Computed values

crystal & space group & method & result \\
\hline
orthorhombic Au3 Ca1 Y1 & Cmcm & r2SCAN meta-GGA & ε_2 at 0.5 eV excluding the intraband (Drude) term 74; ε_2 at 0.75 eV excluding the intraband (Drude) term 43; ε_2 at 1 eV excluding the intraband (Drude) term 29; ε_2 at 1.25 eV excluding the intraband (Drude) term 24; ε_2 at 1.5 eV excluding the intraband (Drude) term 17; ε_2 at 2 eV excluding the intraband (Drude) term 9.3 \\
orthorhombic Ga3 Pd4 Y2 & Cmce & r2SCAN meta-GGA & ε_2 at 0.5 eV excluding the intraband (Drude) term 79; ε_2 at 0.75 eV excluding the intraband (Drude) term 52; ε_2 at 1 eV excluding the intraband (Drude) term 36; ε_2 at 1.25 eV excluding the intraband (Drude) term 26; ε_2 at 1.5 eV excluding the intraband (Drude) term 23; ε_2 at 2 eV excluding the intraband (Drude) term 15 \\
orthorhombic V13 W3 & Amm2 & r2SCAN meta-GGA & ε_2 at 0.5 eV excluding the intraband (Drude) term 32; ε_2 at 0.75 eV excluding the intraband (Drude) term 14; ε_2 at 1 eV excluding the intraband (Drude) term 13; ε_2 at 1.25 eV excluding the intraband (Drude) term 15; ε_2 at 1.5 eV excluding the intraband (Drude) term 18; ε_2 at 2 eV excluding the intraband (Drude) term 23 \\
monoclinic Pd2 Pt3 Sc4 & C2/m & r2SCAN meta-GGA & ε_2 at 3 eV excluding the intraband (Drude) term 11; ε_2 at 5 eV excluding the intraband (Drude) term 12 \\